Within r²SCAN+rVV10, an O atom (bonded to Ru, and to 2 Rh of the surface; one of 2 alike) of intact adsorbed RuO4 on clean Rh(111) surface (surface concentration Γ = 1.01 nm⁻²) (remark: partly dissociated, with a bond stretched by over 18%; at best metastable, as a reacted form is lower) is found to have an oxygen–ruthenium bond length of 1.99 angstrom, a minimum adsorbate–substrate bond length d(O–Rh) of 2.02 angstrom, a max. O-Rh bond length (adsorbate-substrate) of 2.04 angstrom and a height along the surface normal, measured from the adsorbate-free slab's topmost heavy atom of 1.6 angstrom.
Within r²SCAN+rVV10, an O atom (in O4Ru; bonded to Ru, and to Si and Ti of the surface; one of 4 alike) of reacted RuO4 (split into O3Ru (on Si and Ti) and O (on Si and Ti)) on clean C54-TiSi<sub>2</sub>(001) slab (surface concentration Γ = 0.64 nm⁻²) (remark: the thin slab distorts; the surface is metastable, as it has a lower form; other products may be lower) is found to have an oxygen–ruthenium bond length of 2.01 angstrom, an O(adsorbate)-Si(surface) bond distance of 1.69 angstrom, an O(adsorbate)-Ti(surface) bond distance of 2.07 angstrom and a height along the surface normal, measured from the adsorbate-free slab's topmost heavy atom of 1.2 angstrom.
An O atom (bonded to Ru) of intact adsorbed RuO4 on TiN(111), with a full layer of O in the places of the next N, and H on one O in three (coverage 1.08 per nm²) was studied in r²SCAN+rVV10 (remark: an idealized termination; partly dissociated, with a bond stretched by over 18%; a bond of the surface opens), where its oxygen–ruthenium bond length equals 1.64 angstrom and its height along the surface normal, measured from the adsorbate-free slab's topmost heavy atom equals 5.0 angstrom.
An O atom (bonded to Ru, and to 3 Mo of the surface; one of 3 alike) of intact adsorbed RuO4 on clean Mo(110) surface (surface concentration Γ = 0.89 nm⁻²) was studied in r²SCAN+rVV10 (remark: partly dissociated, with a bond stretched by over 18%; at best metastable, as a reacted form is lower), where its oxygen–ruthenium bond length equals 2.08 angstrom, its minimum adsorbate–substrate bond length d(O–Mo) equals 2.07 angstrom, its max. O-Mo bond length (adsorbate-substrate) equals 2.19 angstrom and its height along the surface normal, measured from the adsorbate-free slab's topmost heavy atom equals 1.3 angstrom.